First-principles data

compound; space group; case; functional; remark; result
PdAg2Se; Cmcm; -0.75% equibiaxial strain in (001); PET-OMAD-S (machine-learned potential); -; "energy relative to the unstrained cell 0.774 meV/atom; mean in-plane stress, positive in tension -0.931 GPa"
barium cuprate; Cmmm; +0.8% uniaxial strain parallel to [010]; DFT-PBEsol; -; "energy relative to the unstrained cell 0.649 meV/atom; uniaxial stress, positive in tension 1.723 GPa"
Hg3Zn2Se5; Cm; +2% uniaxial strain parallel to [100]; vdW-DF2; -; "energy relative to the unstrained cell 1.752 meV/atom; uniaxial stress, positive in tension 0.960 GPa"
Bi2Se; P-3m1; sheared by +0.75% between the [11-20] and [1-100] axes; rev-vdW-DF2; -; "energy relative to the unstrained cell 0.148 meV/atom; shear stress 0.199 GPa"
CuGaTi2O6; R3; -1.2% equibiaxial strain in (10-10); MACE-MPA-0 (machine-learned potential); -; "energy relative to the unstrained cell 2.475 meV/atom; mean in-plane stress, positive in tension -3.153 GPa"
Ta2WSiC4; P3m1; +1.5% equibiaxial strain in (0001); PET-MAD-S 1.6 (machine-learned potential); -; "energy relative to the unstrained cell 6.236 meV/atom; mean in-plane stress, positive in tension 5.076 GPa"
MAX-phase Ti2GaN; -; +1.6% strain along [1-100], no Poisson relaxation; PET-MAD-S 1.6 (machine-learned potential); -; "energy relative to the unstrained cell 2.621 meV/atom; uniaxial stress, positive in tension 4.045 GPa"
double perovskite LiLa2NbO6; -; (001)-plane biaxial strain: +2.4%, cell clamped out of plane; DFT (r2SCAN); -; "energy relative to the unstrained cell 9.623 meV/atom; mean in-plane stress, positive in tension 5.054 GPa"
AgAlSiTe4; I-4; +2.4% uniaxial strain along [001]; LAK; -; "energy relative to the unstrained cell 1.575 meV/atom; uniaxial stress, positive in tension 0.663 GPa"
PbSn4Se5; C2/m; +2.4% biaxial strain in the (001) plane, other dimensions held; DFT-PBEsol; -; "energy relative to the unstrained cell 12.27 meV/atom; mean in-plane stress, positive in tension 2.925 GPa"
In3AuAl3Ge2; P-62m; +1.2% biaxial strain in the (10-10) plane; DFT (r2SCAN); doubtful; energy relative to the unstrained cell 2.099 meV/atom
Ba2Mg2Sb3; C2/m; +0.5% uniaxial strain parallel to [001]; DFT-PBEsol; -; "energy relative to the unstrained cell 0.149 meV/atom; uniaxial stress, positive in tension 0.306 GPa"
HgP2; P63/mmc; +1% equibiaxial strain in (0001); rev-vdW-DF2; -; "energy relative to the unstrained cell 1.699 meV/atom; mean in-plane stress, positive in tension 1.193 GPa"
ε-Cu3Sn; Pmmn; sheared by +2.4% between the [100] and [010] axes; SevenNet-0 (machine-learned potential); -; "energy relative to the unstrained cell 0.653 meV/atom; shear stress 0.601 GPa"
Sn4SSe3; C2/m; -2.4% strain along [001], no Poisson relaxation; optB86b-vdW; -; "energy relative to the unstrained cell 4.702 meV/atom; uniaxial stress, positive in tension -2.385 GPa"
Hg3Zn5S6Te2; P3m1; +1% strain along [0001], no Poisson relaxation; DFT-PBEsol; -; "energy relative to the unstrained cell 0.837 meV/atom; uniaxial stress, positive in tension 1.133 GPa"